Calculated properties

| crystal | space group | case | theory | remark | result |
|---|---|---|---|---|---|
| Hf₄CrN₅ | R3̄m, rhombohedral | neutral vacant chromium site, 40-atom cell | r²SCAN | - | average outward movement of the atoms coordinating the defect site 0.119 angstrom; maximum host-atom displacement Δr_max 0.121 angstrom |
| Mg₇In₄Sn | P3̄m1, trigonal | neutral magnesium antisite on the indium site (site 1 of 2), 48-atom cell | r²SCAN | - | average outward movement of the atoms coordinating the defect site 0.013 angstrom; maximum host-atom displacement Δr_max 0.042 angstrom |
| V₃Cu | Pm3̄n, cubic | neutral vacant vanadium site, 32-atom cell | GGA-PBEsol | - | average outward movement of the atoms coordinating the defect site -0.013 angstrom; maximum host-atom displacement Δr_max 0.131 angstrom |
| 1:2 ordered perovskite barium cobalt tantalate | - | neutral vacant barium site (site 1 of 2), 30-atom cell | GGA-PBEsol | - | average outward movement of the atoms coordinating the defect site 0.030 angstrom; maximum host-atom displacement Δr_max 0.190 angstrom |
| MnAu₅Cu | P4/mmm, tetragonal | neutral vacant manganese site, 28-atom cell | GGA-PBEsol | - | average outward movement of the atoms coordinating the defect site -0.021 angstrom; maximum host-atom displacement Δr_max 0.024 angstrom |
| CaCu11Si | P-1 | neutral Cu vacancy (next to 1 Ca, 12 Cu and 1 Si), 26-atom cell | r²SCAN | - | average outward movement of the atoms coordinating the defect site -0.002 angstrom; maximum host-atom displacement Δr_max 0.172 angstrom |
| Au₄In₂Sb | P2₁/m, monoclinic | neutral indium antisite on the antimony site, 28-atom cell | r²SCAN | - | average outward movement of the atoms coordinating the defect site 0.024 angstrom; maximum host-atom displacement Δr_max 0.087 angstrom |
| La₂Cl₅At | Pm, monoclinic | neutral vacant lanthanum site (next to 1 At and 8 Cl), 32-atom cell | r²SCAN | - | average outward movement of the atoms coordinating the defect site 0.213 angstrom; maximum host-atom displacement Δr_max 0.566 angstrom |
| ordered ZrI₀.₅Br₂.₅ | Amm2, orthorhombic | neutral iodine antisite on the bromine site (site 2 of 3), 32-atom cell | r²SCAN+D3(BJ) | - | average outward movement of the atoms coordinating the defect site 0.028 angstrom; maximum host-atom displacement Δr_max 0.123 angstrom |
| HfZr₂S₆ | P3̄m1, trigonal | neutral zirconium antisite on the hafnium site, 36-atom cell | r²SCAN | - | average outward movement of the atoms coordinating the defect site 0.018 angstrom; maximum host-atom displacement Δr_max 0.033 angstrom |
| ScIn3Al4N8 | C2 | neutral Sc-on-In antisite (site 2 of 2), 32-atom cell | HSE06 | - | average outward movement of the atoms coordinating the defect site -0.054 angstrom; maximum host-atom displacement Δr_max 0.057 angstrom |
| Ti5Pt4Pd | P4/mmm | neutral Pd-on-Pt antisite (site 1 of 2), 40-atom cell | r²SCAN | - | average outward movement of the atoms coordinating the defect site 0.004 angstrom; maximum host-atom displacement Δr_max 0.027 angstrom |
| Ga₄NP₂Sb | P3m1, trigonal | neutral vacant gallium site (next to 3 P), 32-atom cell | r²SCAN | doubtful: the result may have an error that comes from the set-up or the analysis | average outward movement of the atoms coordinating the defect site 0.010 angstrom |
| Pb₂CdSTe₂ | P3̄m1, trigonal | neutral vacant tellurium site, 24-atom cell | r²SCAN | - | average outward movement of the atoms coordinating the defect site -0.043 angstrom; maximum host-atom displacement Δr_max 0.454 angstrom |
| ordered In₀.₆Ga₀.₄P | C2, monoclinic | neutral vacant indium site (site 2 of 2), 30-atom cell | r²SCAN | - | average outward movement of the atoms coordinating the defect site -0.080 angstrom; maximum host-atom displacement Δr_max 0.203 angstrom |
| Ca₃Pt₄Si₂ | C2/m, monoclinic | neutral vacant platinum site (3-fold site), 27-atom cell | r²SCAN | - | average outward movement of the atoms coordinating the defect site 0.247 angstrom; maximum host-atom displacement Δr_max 0.358 angstrom |
| Ni₃AuSb₈ | R3̄, rhombohedral | neutral nickel antisite on the antimony site (next to 3 Ni and 1 Sb), 48-atom cell | r²SCAN | - | average outward movement of the atoms coordinating the defect site -0.070 angstrom; maximum host-atom displacement Δr_max 0.350 angstrom |
| La2NiPtO6 | P21/c | neutral La vacancy, 40-atom cell | r²SCAN | - | average outward movement of the atoms coordinating the defect site 0.225 angstrom; maximum host-atom displacement Δr_max 0.321 angstrom |
| CaIn₆Sn | P4/mmm, tetragonal | neutral vacant calcium site, 32-atom cell | r²SCAN | - | average outward movement of the atoms coordinating the defect site -0.144 angstrom; maximum host-atom displacement Δr_max 0.236 angstrom |
| ZrAuGa₂ | P4/mmm, tetragonal | neutral zirconium antisite on the gold site, 32-atom cell | r²SCAN | - | average outward movement of the atoms coordinating the defect site 0.051 angstrom; maximum host-atom displacement Δr_max 0.551 angstrom |
| La₂Pt₄InSi₃ | P4̄m2, tetragonal | neutral vacant platinum site (site 2 of 3), 30-atom cell | r²SCAN | - | average outward movement of the atoms coordinating the defect site 0.074 angstrom; maximum host-atom displacement Δr_max 0.249 angstrom |
| Sn₃Ge₄S₃Te₄ | Cm, monoclinic | neutral vacant sulfur site (site 1 of 3), 42-atom cell | r²SCAN | - | average outward movement of the atoms coordinating the defect site 0.007 angstrom; maximum host-atom displacement Δr_max 0.289 angstrom |
| Pt₁₂GaSn₃ | P4/mmm, tetragonal | neutral vacant tin site (site 1 of 2), 32-atom cell | r²SCAN | - | average outward movement of the atoms coordinating the defect site -0.056 angstrom; maximum host-atom displacement Δr_max 0.138 angstrom |
| CrFe₂GaC | P4/mmm, tetragonal | neutral vacant chromium site, 30-atom cell | r²SCAN | - | average outward movement of the atoms coordinating the defect site -0.127 angstrom; maximum host-atom displacement Δr_max 0.127 angstrom |
| Sc₄Zn₃Si | R3̄m, rhombohedral | neutral scandium antisite on the zinc site (next to 8 Sc, 3 Si and 3 Zn), 32-atom cell | r²SCAN | - | average outward movement of the atoms coordinating the defect site -0.004 angstrom; maximum host-atom displacement Δr_max 0.197 angstrom |
| Cs₂TaBr₆ | Fm3̄m, cubic | neutral vacant tantalum site, 36-atom cell | r²SCAN | - | average outward movement of the atoms coordinating the defect site 0.451 angstrom; maximum host-atom displacement Δr_max 0.451 angstrom |
| SrHfB2C2 | P-3m1 | neutral Sr vacancy, 24-atom cell | r²SCAN | - | average outward movement of the atoms coordinating the defect site -0.001 angstrom; maximum host-atom displacement Δr_max 0.020 angstrom |
| Mg3Rh2NiIn3 | P-62m | neutral In-on-Mg antisite, 27-atom cell | r²SCAN | - | average outward movement of the atoms coordinating the defect site 0.015 angstrom; maximum host-atom displacement Δr_max 0.073 angstrom |
| HfCo₃Al₂ | P3̄m1, trigonal | neutral hafnium antisite on the aluminum site (next to 3 Al, 8 Co and 3 Hf), 36-atom cell | r²SCAN | - | average outward movement of the atoms coordinating the defect site 0.038 angstrom; maximum host-atom displacement Δr_max 0.095 angstrom |
| rubidium metaarsenite | Pbcm, orthorhombic | neutral vacant arsenic site, 32-atom cell | r²SCAN | - | average outward movement of the atoms coordinating the defect site -0.334 angstrom; maximum host-atom displacement Δr_max 1.756 angstrom |
| La₂PdCu₃Al₄ | P4̄m2, tetragonal | neutral lanthanum antisite on the copper site (4-fold site), 40-atom cell | r²SCAN | - | average outward movement of the atoms coordinating the defect site 0.469 angstrom; maximum host-atom displacement Δr_max 0.470 angstrom |
| CdHgTe2 | P21/c | neutral Hg-on-Cd antisite, 32-atom cell | rVV10 | - | average outward movement of the atoms coordinating the defect site 0.026 angstrom; maximum host-atom displacement Δr_max 0.040 angstrom |